monoclinic indium digermanate
functional: SevenNet-l3i5 (machine-learned potential)
formation energy: -1.63 eV per atom

Zr2NiSn (P21/m)
functional: DFT-r2SCAN
formation energy: -0.48 eV per atom

AgLuSrS3 (Cmcm)
functional: r2SCAN+D4
remark: doubtful: it includes the strain energy of another functional's geometry
formation energy: -1.87 eV per atom

SrCO3 (C2/m)
functional: DFT-PBEsol
formation energy: -2.33 eV per atom
experiment: SrCO3 (strontianite, Pnma): formation enthalpy -1218 kJ/mol, or -2.525 eV/atom (298 K)

BaAgAu2Ga (I-4m2)
functional: DFT-PBEsol
formation energy: -0.44 eV per atom

AlIn3S4 (Pm-3m)
functional: DFT (LDA)
formation energy: -0.57 eV per atom

Ag2HgSnSTe3 (Cm)
functional: DFT-PBEsol
formation energy: -0.13 eV per atom

BAl3P3Sb (Amm2)
functional: DFT-HSE06
formation energy: -0.39 eV per atom

Al2Pt5Sc (I4/mmm)
functional: DFT-PBEsol
formation energy: -1.08 eV per atom

TaRb2CsTe4 (I-42m)
functional: DFT-r2SCAN
formation energy: -0.98 eV per atom

In2CdCo6Sc3 (C2/m)
functional: BEEF-vdW
formation energy: -0.13 eV per atom

ZnMgCa2Cs4As4 (I-42m)
functional: revTPSS
remark: doubtful: it includes the strain energy of another functional's geometry
formation energy: -0.72 eV per atom

Sc6PdAuIn4 (I4/mmm)
functional: DFT-PBEsol
formation energy: -0.62 eV per atom

Nb4CN3 (Amm2)
functional: SevenNet-l3i5 (machine-learned potential)
formation energy: -0.85 eV per atom

Pb2ScNbO6 (PSN) (P4/mmm)
functional: DFT-HSE06
formation energy: -2.29 eV per atom

Bi2Ag2RbK3 (Pm)
functional: DFT (LDA)
formation energy: -0.33 eV per atom

GaHg2CuSe4 (I-4)
functional: r2SCAN+rVV10
remark: doubtful: it includes the strain energy of another functional's geometry
formation energy: -0.39 eV per atom

SrAgGa2Sn (Imm2)
functional: DFT-HSE06
remark: doubtful: it includes the strain energy of another functional's geometry
formation energy: -0.37 eV per atom

CoW2 (Cmmm)
functional: RPA@r2SCAN
formation energy: 0.26 eV per atom

SOI2 (P21/m)
functional: SevenNet-l3i5+D3(BJ) (machine-learned potential)
formation energy: -0.51 eV per atom

NbZrAs2 (P63mc)
functional: TM
remark: doubtful: it includes the strain energy of another functional's geometry
formation energy: -0.87 eV per atom

ordered MgS0.25Te0.75 (Pmm2)
functional: SCAN
remark: doubtful: it includes the strain energy of another functional's geometry
formation energy: -1.13 eV per atom

Zn3Mg3S5Se (P3m1)
functional: DFT-r2SCAN
formation energy: -1.29 eV per atom

SnGaMn (I4mm)
functional: MACE-MPA-0 (machine-learned potential)
remark: not the ground state; doubtful: it relaxed to a cell whose proportions differ from the given one's by over 8%
formation energy: 0.09 eV per atom

BiZn2Ba2SbF2 (P4mm)
functional: DFT-PBEsol
formation energy: -1.76 eV per atom

ZnAu2MgBa (I-4m2)
functional: optB86b-vdW
formation energy: -0.59 eV per atom

Sc4Zn3Ga (R-3m)
functional: DFT-r2SCAN
formation energy: -0.50 eV per atom

Pt3S (Cmcm)
functional: vdW-DF-cx
remark: doubtful: it includes the strain energy of another functional's geometry
formation energy: 0.02 eV per atom

WP4 (C2/c)
functional: optB88-vdW
formation energy: -0.25 eV per atom

SnCdGe2As4 (I-4)
functional: vdW-DF3-opt1
formation energy: 0.08 eV per atom

Ti4ZrS5Se5 (P3m1)
functional: rVV10
formation energy: -1.30 eV per atom

BiSnCu4 (F-43m)
functional: DFT-HSE06
formation energy: 0.10 eV per atom